DFT results

An O atom (bonded to 1 In and 2 Ga at 1.84 to 2.26 Å) in amorphous In-Ga-Zn-O (In:Ga:Zn = 2:3:1) (defect-free, quenched sample 3) was studied in r2SCAN (remark: such values missed their lab check; a learned potential made the glass), where its ¹⁷O quadrupole coupling C_Q (eQV_zz/h) equals 6.33 MHz and its quadrupolar asymmetry parameter η_Q equals 0.42.
An O atom (bonded to 2 In and 2 Zn; 2.66 Å from the defect) at interstitial H (charge -1; as H on metal; nearest metals Zn at 1.7 Å, Zn at 1.9 Å, In at 2.3 Å, Ga at 2.4 Å and Zn at 3.1 Å) in amorphous In-Ga-Zn-O (In:Ga:Zn = 5:1:3) was studied in LAK on r2SCAN geometries (remark: such values missed their lab check; a learned potential made the glass; usually not the lowest form at this charge), where its ¹⁷O quadrupole coupling C_Q (eQV_zz/h) equals 2.56 MHz.
An O atom (bonded to 1 Ga and 2 Zn; 3.17 Å from the defect) at interstitial H (charge +1; as a hydroxyl; nearest metals Ga at 2.4 Å, Zn at 2.4 Å, Ga at 3.0 Å, Zn at 3.1 Å and Zn at 3.5 Å) in gallium zinc oxide (amorphous, 1 Ga per 1 Zn) was studied in LAK on r2SCAN geometries (remark: such values missed their lab check; a learned potential made the glass), where its ¹⁷O quadrupole coupling C_Q (eQV_zz/h) equals 4.01 MHz.
Within r2SCAN, an O atom (bonded to 1 In and 3 Zn; to 2 In and 2 Zn without the defect; 3.14 Å from the defect) at an O vacancy with one H 2.5 Å away (charge -1; as H on metal; the missing O was bonded to 2 In and 2 Zn; the metals nearest to the vacant site are In at 1.6 Å, In at 1.9 Å, In at 2.5 Å, Zn at 2.5 Å and Zn at 2.8 Å) in amorphous In-Ga-Zn-O (In:Ga:Zn = 5:1:6) (remark: such values missed their lab check; a learned potential made the glass; it may ionize in a larger cell; metals trap two of the electrons, and in HSE06 such forms are almost never as stable as charge +1; includes a lasting rearrangement of the glass) is found to have a ¹⁷O quadrupole coupling C_Q (eQV_zz/h) of -1.72 MHz and a quadrupolar asymmetry parameter η_Q of 0.69.